- Σ19(331) grain boundary in Cu with a vacancy at the tight site (2× supercell): r2SCAN excess volume per unit grain boundary area 0.317 Å, RA product 0.2611 fΩ m²
- Se_Si in the film at the a-Ti₀.₅₀Si₀.₅₀/Si interface (sample 10, site 3, neighbors: 4 Ti, 1 Si): PET-MAD (a learned potential, unrelaxed) segregation energy ΔE_seg vs. bulk -2.00 eV
- Ar diffusion via C(Si⁰ site)→Si²⁺→O in Si(001)/SiO₂ interface model A (entry 15, d(Si–Si) = 2.34 Å, ∠Si–O–Si = 138°): HSE06 (VASP, on relaxed structures) defect formation energy E_form, taking the atom in crystalline silicon as the reference -5.03 eV, activation barrier E_a for the diffusion jump 0.236 eV
- O/Os/Pt/Os(0001) at +8% strain: PET-MAD (a learned potential) adsorption energy of atomic oxygen at 1/4 monolayer coverage -5.16 eV, adsorption energy of oxygen on increasing the coverage from 1/4 to 1/2 ML -3.94 eV, ΔE_ads(O, 1/2 → 1 ML) -2.78 eV, ω_⊥ of adsorbed O at θ = 1/4 ML 378 cm-1
- oxygen on Be(0001) at -1% strain: PET-MAD (a learned potential) adsorption energy of atomic oxygen at 1/4 monolayer coverage -4.44 eV, adsorption energy of oxygen on increasing the coverage from 1/4 to 1/2 ML -4.34 eV, ΔE_ads(O, 1/2 → 1 ML) -2.52 eV, ω_⊥ of adsorbed O at θ = 1/4 ML 494 cm-1
- C hopping along Si¹⁺-O-Si²⁺ at a Si(110)/SiO2 interface, model A (across 10: Si-O-Si 139°) at -0.1% strain: PET-MAD (a learned potential) defect formation energy E_form, taking the atom in crystalline silicon as the reference 2.75 eV, activation barrier E_a for the diffusion jump 0.486 eV
- Al_Si in the film at the a-Ti₀.₅₀Si₀.₅₀/Si interface (sample 15, site 7, neighbors: 7 Ti, 1 Si): PET-MAD (a learned potential, unrelaxed) segregation energy ΔE_seg vs. bulk -0.321 eV
- AlF + H₃Ge–F insertion reaction: CCSD(T) (PySCF, jul-cc-pV(D+d)Z) prereactive complex binding energy 26.52 kJ/mol, insertion barrier relative to separated reactants 25.19 kJ/mol, reaction energy E_rxn -186.77 kJ/mol
- B for Si in plane 4 (site 1, with 4 Si as neighbours) at a contact of amorphous Ti0.50Si0.50 on Si, sample 26: a tunnelling model on r²SCAN (VASP, relaxed) base-10 logarithm of the contact resistivity in Ω·cm² -9.16
- C in a void of the film (site 3, with no as neighbours) at a contact of amorphous Ti0.33Si0.67 on Si, sample 4: r²SCAN (VASP, relaxed) segregation energy ΔE_seg vs. bulk -0.0516 eV, change in electron Schottky barrier height -0.207 eV, V_doped − V_undoped 3.83 Å3
- a Σ5(210) grain boundary in Cu with C in hole 2 and S for its roomy atom, in a 4-fold cell: PET-MAD (a learned potential) segregation energy normalized by the number of defects -0.248 eV, γ_GB 0.832 J m-2, excess volume per unit grain boundary area 0.711 Å
- a Σ11(113) grain boundary in Co with N in hole 1 and Si for its tight atom, in a 2-fold cell: r2SCAN segregation energy normalized by the number of defects -0.251 eV, γ_GB 0.162 J m-2, excess volume per unit grain boundary area 0.807 Å
- ruthenium (0001) surface with adsorbed O from an O₂ exposure of 1 × 10⁻⁶ Torr·s at 450 K: kinetic Monte Carlo on PET-MAD (a learned potential) O_ads coverage 0.26 ML
- Σ5(310) copper grain boundary with sulfur segregated to interstitial position 1 and the host atom at the spacious site removed: LDA (SIESTA, on a learned potential's structure, single-ζ) RA product 1.187 fΩ m²
- O-covered Ir(111) under a strain of +1.5%: the mean of r²SCAN and BEEF-vdW adsorption energy of atomic oxygen at 1/4 monolayer coverage -1.70 eV, work function at 1/4 ML relative to the clean surface 0.15 eV, ω_⊥ of adsorbed O at θ = 1/4 ML 467 cm-1, energy cost of switching the first and second atomic layers with O on the surface 0.00 eV per atom
- Σ13(134) grain boundary in Cu with S in hole 1 and C in hole 2 and O for its roomy atom: PET-MAD (a learned potential) segregation energy normalized by the number of defects -0.727 eV, γ_GB -0.16 J m-2, excess volume per unit grain boundary area 1.22 Å